PET-MAD-S 1.6 (machine-learned potential) gives Na2Li2Ta3NbTe8 (Cm) a transverse speed of sound in a polycrystal of 2.085 km/s and an elastic Debye temperature of 238.1 K.

PBEsol predicts that CoSi2WZr (#119) has a transverse speed of sound in a polycrystal of 2.471 km/s and an elastic Debye temperature of 337.1 K.

r2SCAN gives Hg2Ir3Mo2Ni (#107) a transverse speed of sound in a polycrystal of 2.214 km/s and an elastic Debye temperature of 296.1 K.

PET-OMat-S (machine-learned potential) predicts that Ag2In2SeTe3 (#7) has a transverse speed of sound in a polycrystal of 1.519 km/s and an elastic Debye temperature of 157.7 K.